Computed values

rev-vdW-DF2//r2SCAN+rVV10 gives the reaction RuCpEt(CO)2 → Ru(C5H5)Et(CO)* + CO* (RuCpEt(CO)2 = dicarbonyl(cyclopentadienyl)(ethyl)ruthenium) on bare (100) face of TiN (1.16 nm² supercell) (remark: r2SCAN+rVV10 missed its lab check on barriers) an activation barrier (from the adsorbed state) of 1.09 eV and a transition-state energy (relative to the separated reactants) of -0.19 eV.
rev-vdW-DF2//r2SCAN+rVV10 gives the reaction Ru(EtCp)2 → C14H17Ru* + H* (by C-H scission; Ru(EtCp)2 = bis(ethylcyclopentadienyl)ruthenium) on model Ru native oxide: disordered RuO2 overlayer on Ru(0001), 3.8 OH per nm² (1.57 nm² supercell) (remark: not checked against measurements; its electronic state is in doubt; one patch of a glass that a learned potential made) a reaction energy (from the separated reactants to the adsorbed products) of -1.57 eV.
r2SCAN+rVV10 gives bis(acetylacetonato)dioxomolybdenum adsorbed on Si(100)-(2×1), with one H on each dimer atom (2.36 nm² cell) a change in the cell's dipole moment on adsorption (positive if its positive end points outward) of 1.04 e Å, a zero-point correction to the adsorption energy of 0.00 eV and a harmonic entropy of adsorption (250 °C, 1 bar) of -190 J/(mol K).
r2SCAN+rVV10 gives tris(acetylacetonato)rhodium adsorbed on bare Cu(111) (1.48 nm² cell) (remark: a lower, reacted state exists) a molecular adsorption energy (negative if bound) of -0.95 eV.
transition-state theory on r2SCAN+rVV10 (no better than guessing on published processes) gives the initial uptake of Mo(CO)6 with no inhibitor on bare Mo(110) versus hydroxylated rutile SnO2(110), with 4.7 terminal OH and 4.7 bridging OH per nm² (precursor pressure at the surface 10 Pa) (remark: this method missed its lab check on sticking probabilities; first steps on ideal surfaces, not a film's selectivity; this approach missed its lab check on selectivity; uptake on Mo(110) may be too high) a log10 of the uptake rate on Mo(110) over that on SnO2 (150 °C) of 14.1, a log10 of the uptake rate on Mo(110) over that on SnO2 (250 °C) of 12.1 and a log10 of the uptake rate on Mo(110) over that on SnO2 (350 °C) of 10.7.
transition-state theory on rev-vdW-DF2//r2SCAN+rVV10 gives the reaction [C2H3O2]* + TiCl4 → Cl* + [C2H3O2]TiCl3* at a full inhibitor layer of acetic acid (bound by AcOH → C2H3O2* + ½ H2; 7.6 per nm²), less one molecule per cell, on bare Ru(0001) (1.57 nm² cell, gas at 10 Pa) (remark: not checked against measurements; from a constrained structure, not a true saddle; the product can fall back, so it assumes a further step that takes 1 s; with estimated vibrations) a log10 of the net rate per site in s⁻¹, ignoring competing reactions (150 °C) of -0.3 and a log10 of the net rate per site in s⁻¹, ignoring competing reactions (250 °C) of -0.7.
rev-vdW-DF2//r2SCAN+rVV10 predicts that the reaction Ru(dmbd)(CO)3 → Ru(dmbd)(CO)2* + CO (Ru(dmbd)(CO)3 = tricarbonyl(2,3-dimethylbutadiene)ruthenium) on (0001)-oriented 4H-SiC whose topmost Si atoms each carry one OH (0.98 nm² supercell) (remark: r2SCAN+rVV10 missed its lab check on barriers; from a constrained structure, not a true saddle; on the hexagonally stacked one of this polytype's two terraces) has an activation barrier (from the adsorbed state) of 2.00 eV and a transition-state energy (relative to the separated reactants) of 1.50 eV.
transition-state theory on rev-vdW-DF2//r2SCAN+rVV10 predicts that the reaction Hf(NMe2)4 → Hf(NMe2)3* + NMe2* (Hf(NMe2)4 = tetrakis(dimethylamido)hafnium) at a full inhibitor layer of ethanol (bound by EtOH → C2H5O* + ½ H2; 7.8 per nm²), less one molecule per cell, on bare TaN(100), cubic phase, distorted (in-plane cell area 1.54 nm², pressure of the gas 10 Pa) (remark: not checked against measurements; a structure isn't fully relaxed; from a constrained structure, not a true saddle; its electronic state is in doubt; the final products' energy is unknown; the ideal slab's distortion is peculiar to this cell; the inhibitors move aside, over an unknown barrier; with estimated vibrations) has a log10 of the net rate per site in s⁻¹, ignoring competing reactions (150 °C) of -50.4, a log10 of the net rate per site in s⁻¹, ignoring competing reactions (250 °C) of -42.1 and a log10 of the net rate per site in s⁻¹, ignoring competing reactions (350 °C) of -36.4.
transition-state theory on ωB97M-V//r2SCAN+rVV10 gives the reaction MoO2Br* + H2 → MoHOBr(OH)* on amorphous TiO2 at 4.1 OH per nm² with surface O-MoO2Br* formed via O-H* + MoO2Br2 → O-MoO2Br* + HBr (in-plane cell area 1.46 nm², pressure of the gas 10 Pa) (remark: not checked against measurements; one patch of a glass that a learned potential made; the precursor's own reaction is doubtful; with estimated vibrations) a log10 of the rate constant of the reaction from the adsorbed state in s⁻¹ (250 °C) of -7.1.
optB88-vdW//r2SCAN+rVV10 gives the reaction MoCl5 → MoCl5* (between the inhibitors) at a full inhibitor layer of pinacolborane (bound by HBpin → BC6H12O2* + ½ H2; 2.7 per nm²) on clean tungsten (110) surface (1.48 nm² supercell) (remark: not checked against measurements; the inhibitors move aside, over an unknown barrier; the top may be a constrained point on the way into the layer) a transition-state energy (relative to the separated reactants) of -0.77 eV.
transition-state theory on rev-vdW-DF2//r2SCAN+rVV10 predicts that the reaction C3H9Si* + HNMe2 → C5H15NSi + H* (HNMe2 = dimethylamine) at a full inhibitor layer of (dimethylamino)trimethylsilane (bound by SiMe3(NMe2) + H* → SiC3H9* + C2H7N; 0.7 per nm²) on methylated a-SiO2 representing SiOCH, with surface densities of 2.8 nm⁻² for Si-CH3 and 1.4 nm⁻² for OH (in-plane cell area 1.45 nm², pressure of the gas 10 Pa) (remark: r2SCAN+rVV10 missed its lab check on layers' densities and losses; a higher saddle may lie on the way; one patch of a glass that a learned potential made; the slab may have a lower form) has a log10 of the net rate per site in s⁻¹, ignoring competing reactions (150 °C) of -10.0, a log10 of the net rate per site in s⁻¹, ignoring competing reactions (250 °C) of -8.3, a log10 of the net rate per site in s⁻¹, ignoring competing reactions (350 °C) of -7.1 and a log10 of the net rate per site in s⁻¹, ignoring competing reactions (450 °C) of -6.2.
transition-state theory on ωB97M-V//r2SCAN+rVV10 gives the reaction O-H* + ZrCp(NMe2)3 → O-Zr(C5H5)(NMe2)2* + HNMe2 (ZrCp(NMe2)3 = (cyclopentadienyl)tris(dimethylamido)zirconium) at a full inhibitor layer of (dimethylamino)trimethylsilane (bound by SiMe3(NMe2) + H* → SiC3H9* + C2H7N; 2.5 per nm²), less one molecule per cell, on amorphous HfO2 with 6.7×10¹⁴ OH/cm² (in-plane cell area 1.19 nm², pressure of the gas 10 Pa) (remark: not checked against measurements; a higher saddle may lie on the way; an unconfirmed saddle; one patch of a glass that a learned potential made; the separated products may be too high; with estimated vibrations) a log10 of the net rate per site in s⁻¹, ignoring competing reactions (150 °C) of 1.7, a log10 of the net rate per site in s⁻¹, ignoring competing reactions (250 °C) of 0.3 and a log10 of the net rate per site in s⁻¹, ignoring competing reactions (350 °C) of -0.7.
r2SCAN+rVV10 gives MoO2Cl2 adsorbed on a full inhibitor layer of 1-octanethiol (bound by OctSH → C8H17S* + ½ H2; 5.9 per nm²), less one molecule per cell, on clean molybdenum (110) surface (1.54 nm² supercell) (remark: not checked against measurements; it binds more strongly between the inhibitors; the adsorbed precursor has a lower state, perhaps behind a barrier; the reference layer relaxed to a lower form) a molecular adsorption energy (negative if bound) of -0.81 eV.
transition-state theory on rev-vdW-DF2//r2SCAN+rVV10 (no better than guessing on published processes) predicts that the initial uptake of tetrakis(dimethylamido)molybdenum with no inhibitor on amorphous WO3 with 4.1 OH per nm² (a model of tungsten's native oxide) versus amorphous SiO2 with 4.1 OH per nm² (precursor at 10 Pa) (remark: this method missed its lab check on sticking probabilities; first steps on ideal surfaces, not a film's selectivity; one patch of a glass that a learned potential made; the slab has a lower form; this approach missed its lab check on selectivity; uptake on SiO2 may be too high) has a log10 of the uptake rate on oxidised W over that on SiO2 (150 °C) of 0.0, a log10 of the uptake rate on oxidised W over that on SiO2 (250 °C) of 0.0 and a log10 of the uptake rate on oxidised W over that on SiO2 (350 °C) of 0.0.
transition-state theory on optB88-vdW//r2SCAN+rVV10 gives the reaction MoO2(acac)* + H2 → MoHO2* + Hacac on hydroxylated monoclinic ZrO2(-111), with 4.5 bridging OH per nm², carrying the product of O-H* + MoO2(acac)2 → O-MoO2(acac)* + Hacac (in-plane cell area 1.33 nm², pressure of the gas 10 Pa) (remark: not checked against measurements) a log10 of the net rate per site in s⁻¹, ignoring competing reactions (150 °C) of -13.6, a log10 of the net rate per site in s⁻¹, ignoring competing reactions (250 °C) of -10.5, a log10 of the net rate per site in s⁻¹, ignoring competing reactions (350 °C) of -8.3 and a log10 of the net rate per site in s⁻¹, ignoring competing reactions (450 °C) of -6.8.
transition-state theory on r2SCAN+rVV10 gives HfCl4 adsorbed on a full inhibitor layer of aniline (bound by aniline → C6H6N* + ½ H2; 3.4 per nm²), less one molecule per cell, on bare W-terminated WC(0001) (in-plane cell area 0.88 nm², pressure of the gas 10 Pa) (remark: not checked against measurements; the layer has a lower form; with estimated vibrations) a log10 of the equilibrium fractional coverage by the intact molecule, ignoring reactions (250 °C) of 0.0.
rev-vdW-DF2//r2SCAN+rVV10 predicts that the reaction O-H* + SiMe3(NMe2) → O-SiMe3* + HNMe2 (SiMe3(NMe2) = (dimethylamino)trimethylsilane) on amorphous Al2O3 with 7.2×10¹⁴ OH/cm² (1.11 nm² supercell) (remark: not checked against measurements; one patch of a glass that a learned potential made; the slab has a lower form) has a reaction energy (from the separated reactants to the adsorbed products) of -1.77 eV and a desorption energy of the gaseous product of 0.82 eV.
r2SCAN+rVV10 predicts that H2O adsorbed on a full inhibitor layer of ethanol (bound by EtOH → C2H5O* + H*; 5.1 per nm²) on clean (001) surface of C54-type TiSi2 (1.57 nm² supercell) (remark: the reference surface relaxed to a lower form; the slab has a lower form) has a shortest distance from the molecule's H to the surface's O of 1.90 Å and a net Bader charge of the adsorbed molecule of -0.03 e.
rev-vdW-DF2//r2SCAN+rVV10 gives MoO2Cl2 adsorbed on a full inhibitor layer of butanethiol (bound by BuSH → C4H9S* + ½ H2; 7.0 per nm²) on clean rhodium (111) surface (0.99 nm² supercell) (remark: not checked against measurements; its electronic state is in doubt; r2SCAN+rVV10's magnetism here may be an artefact) a molecular adsorption energy (negative if bound) of -0.42 eV.
transition-state theory on optB88-vdW//r2SCAN+rVV10 gives bis(ethylcyclopentadienyl)ruthenium adsorbed on a full inhibitor layer of (dimethylamino)trimethylsilane (bound by SiMe3(NMe2) + H* → SiC3H9* + C2H7N; 2.8 per nm²) on hydroxylated wz-ZnO(0001) slab with a bridging OH surface density of 5.6 nm⁻² (1.44 nm² supercell) (remark: not checked against measurements; the polar slab has an unscreened field; with estimated vibrations) a log10 of the rate constant of molecular desorption in s⁻¹ (150 °C) of 11.6 and a log10 of the rate constant of molecular desorption in s⁻¹ (250 °C) of 12.9.
transition-state theory on optB88-vdW//r2SCAN+rVV10 predicts that the reaction [C4H9S]* + Ru(tmm)(CO)3 → [C4H9S]Ru(tmm)(CO)2* + CO (Ru(tmm)(CO)3 = tricarbonyl(trimethylenemethane)ruthenium) at a full inhibitor layer of butanethiol (bound by BuSH + OH* → C4H9S* + H2O; 4.1 per nm²) on amorphous MoO3, OH coverage 4.1 nm⁻² (native MoOx model) (in-plane cell area 1.46 nm², pressure of the gas 10 Pa) (remark: not checked against measurements; from a constrained structure, not a true saddle; one patch of a glass that a learned potential made; with estimated vibrations) has a Arrhenius activation energy of the reaction from the adsorbed state (250 °C) of 2.31 eV, a log10 of the rate constant of the reaction from the adsorbed state in s⁻¹ (250 °C) of -8.3, a log10 of the reverse rate constant in s⁻¹ (250 °C) of 5.4 and a log10 of the reaction probability per collision (250 °C) of -17.4.
transition-state theory on rev-vdW-DF2//r2SCAN+rVV10 predicts that the reaction Ru(tmm)(CO)3 → C7H5O3Ru* + H* (by C-H scission, and then H2O leaves to the gas; Ru(tmm)(CO)3 = tricarbonyl(trimethylenemethane)ruthenium) at a full inhibitor layer of aniline (bound by aniline + OH* → C6H6N* + H2O; 3.6 per nm²), less one molecule per cell, on OH-covered wurtzite CoO(0001) (5.7 bridging OH/nm²) as a model for the native oxide on Co (in-plane cell area 1.40 nm², pressure of the gas 10 Pa) (remark: not checked against measurements; an unconfirmed saddle; other bonds change too; this method nearly closes the oxide's gap; with estimated vibrations) has a log10 of the reverse rate constant in s⁻¹ (250 °C) of 12.0.
r2SCAN+rVV10 gives the reaction Ru(EtCp)* + H2 → RuH* + EtCpH on β-Si3N4(0001) with 6.0 OH and 6.0 NH per nm², carrying the product of O-H* + Ru(EtCp)(NC4H4) → O-Ru(EtCp)* + pyrrole (1.50 nm² supercell) (remark: other bonds change too; the slab has a lower form) a length of the new Ru-H bond in the product of 1.62 Å.